Computed values

Within transition-state theory on rev-vdW-DF2//r²SCAN+rVV10, the reaction [C6H6N]* + SiH2I2 → I* + [C6H6N]SiH2I at a full inhibitor layer of aniline (bound by aniline → C6H6N* + ½ H2; 5.4 per nm²), less one molecule per cell, on bare Cu(111) surface (surface cell area 1.48 nm², p = 10 Pa) (remark: not checked against measurements; from a constrained structure, not a true saddle; the top may be a constrained point on the way into the layer; with estimated vibrations) is found to have a log10 of the net rate per site in s⁻¹ at 250 °C, for this reaction in the absence of competing ones of -6.7, a log10 of the net rate per site in s⁻¹ at 400 °C, for this reaction in the absence of competing ones of -5.0 and a log10 of the net rate per site in s⁻¹ at 550 °C, for this reaction in the absence of competing ones of -3.8.
Mg on Si's site next to a vacancy of N in beta-Si3N4 (P63/m) (charge +1, on the N site with 3 Si at 1.73 Å, atom: Si with 3 N at 1.66 Å, 2.5 Å from the defect) was studied in r2SCAN meta-GGA, where its Si Bader charge q (ground state) equals 2.94 e and its defect-induced change in the Bader charge on silicon equals -0.14 e.
the reaction Mo(CH2CHCH2)Cp(CO)2* → Mo(cyclo[CCHCHCHCH])(CH2CHCH2)(CO)2* + H* on Mo(110) precovered with 11.4 H per nm² (1.75 nm² cell) was studied in harmonic transition-state theory on RPBE//rev-vdW-DF2 (remark: may be too fast, as any rise to the separated fragments isn't counted), where its log10 of the reactive uptake coefficient at 300 °C, excluding site blocking by the layer equals -21.3.
Within HSE06 on r²SCAN geometries, an In atom (neighbours O at 1.99, 2.02, 2.07 and 2.23 Å; nearest metal Zn at 2.97 Å; 2.47 Å from the defect) at an O vacancy (charge +2; the missing O was bonded to 1 In, 1 Ga and 1 Zn; nearest metals Ga at 2.1 Å, Zn at 2.1 Å, In at 2.5 Å, Ga at 3.0 Å and Zn at 3.4 Å) in glassy InGaZnO₄ (remark: such values missed their lab check, which had only other elements; a learned potential made the glass) is found to have a ¹¹⁵In quadrupolar coupling constant C_Q of 412 MHz and an asymmetry parameter η of the electric field gradient tensor of 0.87.
Within r²SCAN + T-matrix and Boltzmann transport, a C-on-Al substitution in zinc-blende aluminium arsenide (q = +1, no scattering by free electrons or holes) (remark: this method missed its lab check on dopants that give free carriers; the defect's scattering is probably a little low) is found to have a phononic thermal conductivity at room temperature with 1 × 10¹⁷ defects per cubic centimeter of 100 W/m·K, a lattice thermal conductivity (LTC) with 1 × 10^18 defects/cm^3 at room temperature of 98.4 W/m·K, a phonon contribution to the thermal conductivity at room temperature with 1 × 10¹⁹ defects per cm³ of 84.8 W/m·K, a lattice thermal conductivity (LTC) with 1 × 10^20 defects/cm^3 at room temperature of 49.6 W/m·K and a phonon heat conductivity for 1 × 10²¹ defects per cubic centimeter at room temperature of 22.4 W/m·K.
The C-Al pair (C_Si–Al_Si) in diamond cubic elemental silicon (No. 227) (charge -1, atom: Si with 3 Si at 2.34 to 2.37 Å and 1 Al at 2.47 Å, 2.5 Å from the defect) was studied in r²SCAN ΔSCF (remark: such values missed their lab check; one k-point can split like atoms by about 0.3 eV; the frozen core may make Si's shifts 10 to 20% too large), where its Si 2p core-electron binding energy shift (ΔCEBE) relative to the pristine lattice equals -0.80 eV, its initial-state term of ΔEB(Si 2p) (defective minus perfect crystal) equals -0.79 eV and its final-state term of the Si 2p CLS (referenced to the defect-free bulk) equals -0.01 eV.
Within r²SCAN ΔSCF on r²SCAN+rVV10 geometries, a C atom (bonded to 3 H and Si; C-Si 1.86 Å; one of 2 alike) of intact adsorbed SiHMe3 on pristine Ru(0001) (θ = 0.99 nm⁻²) (remark: not checked against measurements; at best metastable, as a reacted form is lower) is found to have a core-level C 1s binding-energy shift (relative to C bonded to 3 H and Si in gaseous SiHMe3, after adding the adsorbate-free surface's work function) of -0.94 eV, an initial-state part of the C 1s shift (relative to C bonded to 3 H and Si in gaseous SiHMe3, after adding the adsorbate-free surface's work function) of 0.73 eV and a final-state (screening) part of the C 1s shift (relative to C bonded to 3 H and Si in gaseous SiHMe3, after adding the adsorbate-free surface's work function) of -1.67 eV.
Within r²SCAN on r²SCAN+rVV10 geometries, a Cl atom (in a molecule with no bond to the surface; bonded to Si; accepting an H bond from O; one of 3 alike) of intact adsorbed Si(nPr)Cl3 on amorphous SiO2 with 4.1 OH per nm² (coverage 0.69 per nm²) (remark: one small patch, and a learned potential made the glass; the surface is metastable, as it has a lower form) is found to have a ground-state q_Bader(Cl) of -0.74 e, a Cl Bader charge (core-hole state, incl. hole charge) of 0.02 e, a gain in QTAIM electron population of the adsorbate due to the core hole (exaggerates the charge transfer) of 0.06 and a max–min spread in initial-state Cl 2p3/2 chemical shifts among like atoms of 0.32 eV.
Within HSE06 on r²SCAN+rVV10 geometries, a brookite cell of 8 TiO₂ units with silicon on 1 of its titanium sites (fully relaxed, space group P1) (remark: not checked against measurements; the brookite cell's phonons weren't tested) is found to have a calculated band gap Eg of 3.83 eV.
An O atom (bonded to 1 In and 2 Ga; 3.28 Å from the defect) at interstitial H (charge -1; as a hydroxyl; nearest metals In at 2.6 Å, In at 2.6 Å, In at 2.7 Å, Ga at 2.8 Å and Ga at 2.9 Å) in a-InGaO (In:Ga = 3:1) was studied in r2SCAN meta-GGA (remark: such values missed their lab check; a learned potential made the glass; it may ionize in a larger cell; metals trap two of the electrons, and in HSE06 such forms are almost never as stable as charge +1), where its ¹⁷O quadrupolar coupling constant C_Q equals 5.71 MHz and its asymmetry parameter η of the electric field gradient tensor equals 0.45.
Within HSE06 ΔSCF, an N atom (bonded to 3 Si at 1.70 to 1.78 Å; 2.5 Å from the defect's centre; 6.6 Å into the amorphous Si3N4 from the interface) at an N dangling bond (backed by two Si) (charge 0; spin moment 1 μB; 5.1 Å into the amorphous Si3N4 from the interface) in a stack of structural model 2 of the SiO₂ film on Si₃N₄ (remark: atoms' shifts narrowly missed their lab check; one small model of the interface; the mean of any spin-split line) is found to have a N 1s core-level shift relative to the same atom in the defect-free structure of -0.02 eV.
Within rev-vdW-DF2, the reaction CHCH(C)O* → CHCHO* + C* on Ir(211) is found to have a breaking C–C bond length in the transition state of 2.13 Å, a transition-state imaginary-mode wavenumber with immobile slab atoms, sign dropped of 333 1/cm, a q_Bader(ads) at the TS of -0.85 e and a change in forward activation energy on including zero-point energy of -0.06 eV.
The reaction BuPO3H2 → O2P(OH)Bu* + H* (by O-H scission; BuPO3H2 = butylphosphonic acid) on amorphous HfO₂ film surface with an areal OH density of 6.7/nm² (simulation cell cross-section 1.19 nm²) was studied in ωB97M-V//r²SCAN+rVV10 (remark: r2SCAN+rVV10 missed its lab check on barriers; a lower path may exist; one patch of a glass that a learned potential made), where its activation barrier relative to the adsorbed state equals 0.02 eV and its TS energy relative to separated reactants equals -2.13 eV.
Within HISS, Ni on Ge's site in diamond-cubic Ge (Fd-3m) (net spin 2 μB at charge 0 and 1 μB at charge -1) (remark: the spin is unsure; this method missed its lab check) is found to have a (0/-) acceptor level above the valence band of 0.14 eV and a (0/-) acceptor level below the conduction band of 0.92 eV. Measurements on Ge (Fd-3m) find a defect level above the valence band of 0.24 eV (for Ni, acceptor) and a defect level below the conduction band of 0.31 eV (for Ni, acceptor).
the gas-phase reaction [MgI2]2 → 2 MgI2 was studied in r²SCAN-D4//PBE0-D3(BJ) (remark: not checked against measurements), where its enthalpy change of dissociation at 298 K equals 140.3 kJ/mol.
Within rev-vdW-DF2 with HSE06 band edges, interstitial Co in ZrO2 (Pca21) (with the pure elements as reservoirs) (remark: a lower state may be missing; not checked against measurements) is found to have a formation energy (EF = Eg/2) of 2.97 eV and a defect charge state q (EF at midgap) of 1 e.
Within B2GP-PLYP-D3(BJ)//ωB97X-D3(BJ), the gas-phase dissociative electron attachment e⁻ + SnH2(NMe3) → SnH2⁻ + NMe3 (remark: not checked against measurements) is found to have a thermochemical reaction threshold ΔE(0 K) of -0.01 eV.
Within r2SCAN meta-GGA, Cl substituting for Ni at the coincidence interface of NiAl(110) with bcc Ta(110) (substituting on the most open Ni site, one solute atom per 0.70 nm², matched at 2:3 surface cells, rotated by 0°, Ta strained by 0.1% and 0.1%) (remark: not checked against measurements; an idealized interface, with no sites tried inside the Ta; the solute relaxes over 1 Å off that site) is found to have a segregation energy relative to a substitutional site in bulk NiAl (negative = favorable segregation) of -1.71 eV.
Within PBEsol ΔSCF on r²SCAN+rVV10 geometries, a surface Ti atom (bonded to 5 N, and to Cl of the adsorbate; 0.1 Å below the adsorbate-free surface's top heavy atom; one of 3 alike) beside reacted SiCl4 (split into Cl3Si (on Ti) and Cl (on Ti)) on bare TiN(100) (coverage 0.86 per nm²) (remark: its lab check passed, but had no case like this; other products may be lower) is found to have a Ti 2p3/2 relative binding energy (substrate line set to zero) of 0.20 eV.
the surface reaction H₂* + F* → HF* + H* on the W(110) surface was studied in RPBE//rev-vdW-DF2, where its activation energy Ea (reference: reactants adsorbed separately) equals 0.77 eV.
Within ωB97M-V/C-PCM//B3LYP-D4 with no outer waters, the aqueous half-reaction [VOCl2(OH)(H2O)2] + H⁺ + e⁻ ⇌ [VOCl2(H2O)3] (remark: the same calculation in ωB97M-V/SMD missed its lab check) is found to have an E° vs SHE of 1.48 V.
rearranged OH-terminated amorphous Al₂O₃ with 1.8 OH/nm² replaced by Br (1.11 nm^2 surface supercell) was studied in r²SCAN+rVV10 (remark: a rebuilt layer, which a real surface needn't reach; one patch of a glass that a learned potential made), where its back bonds broken per computational cell equals 9.
the reaction SiFI2* → SiFI* + I* on Si-terminated NbSi2(10-12) was studied in rev-vdW-DF2 (remark: this method missed its lab check; the saddle has no imaginary mode on a rigid slab; the barrier may be too low, as DFT didn't follow the whole path), where its forward activation barrier from the adsorbed reactant equals 0.05 eV.
interstitial oxygen in amorphous Ga₂O₃ (Fermi level at the CBM, chemical potential set by ½O₂, site forming a peroxide-type O–O dimer in the 0 charge state, with Ga neighbors at 1.93 and 2.05 Å from one atom and 1.85 and 2.02 Å from the other) was studied in HSE06 hybrid DFT (remark: a learned potential made the glass; not checked against measurements, and a related check on crystals missed; one site in one model), where its ΔEf (charge 0) equals 1.27 eV and its ΔEf (charge -2) equals -2.36 eV.